Calculated properties

Task: estimate the DFT (PBEsol) result for ZnAlPS (space group R3m) (remark: without LO-TO splitting).
Answer: maximum zone-center phonon frequency (no LO-TO splitting) 453 cm⁻¹

Task: estimate the HSE06 hybrid DFT result for a neutral missing arsenic atom (site 1 of 2) in Al₃P₂As (space group Pm) (48-atom cell, from the pure elements) (remark: doubtful: it includes the strain energy of another functional's geometry).
Answer: formation enthalpy 4.41 eV

Q: What does HSE12s give for yttrium at the lanthanum position (13-fold site) in La₃Zn₂ (space group I4/mmm) (1 in 15)?
A: The DOS within ~0.4 eV of EF is 0.795 states/eV per atom.

Task: estimate the HSE06 hybrid DFT result for a (101)-oriented Mg₅Au₃ surface (space group I4/mcm) (11.9 Å film).
Answer: DOS within ~0.2 eV of EF 0.286 states/eV per atom

Q: What does SG4 give for the (100) surface of Ba2Cu2O3 (space group C2/m) (12.9 Å film)?
A: The CBM depth below vacuum is 1.62 eV.

Q: What does DFT-LDA give for Fe substituting for Pt in A15 V3Pt (space group Pm-3n) (1 in 8)?
A: The DOS within ~0.4 eV of EF is 1.207 states/eV per atom.

Q: What does r2SCAN meta-GGA give for neutral copper in an interstitial position in Cd₄Zn₃Te₇ (space group Imm2) (28-atom cell) (remark: doubtful: the moment doesn't fit the electron count, so bands are partly filled on this k-mesh)?
A: The total spin magnetic moment of the cell is 0.778 Bohr magnetons and the highest spin moment of any atom is 0.146 Bohr magnetons.

Q: What does HSE06 hybrid DFT give for Fe2Zr3Si4 (space group C2/m)?
A: The DOS within ~0.2 eV of EF is 0.264 states/eV per atom.